tetragonal SnNiPd2 (No. 123); HSEsol; bulk modulus B0: 188 GPa
Li4Co7O16 (P21); DFT (r2SCAN); atomic volume: 9.5 Å³/atom
cubic Te (No. 221), at 1.5 gigapascals; PBEsol+D3(BJ); D(E) averaged from about 0.2 eV below to about 0.2 eV above EF: 0.499 states/eV per atom; average Fermi velocity: 17.00 10⁵ m/s
trigonal PtHfS4 (No. 164); HSE06+D3; mass density: 6.756 g/cm³; avg. NN distance rNN: 2.450 Å; lattice parameter a: 3.568 Å; unit-cell edge length c: 22.37 Å; average Hf-site bond length (6 nearest neighbors): 2.522 Å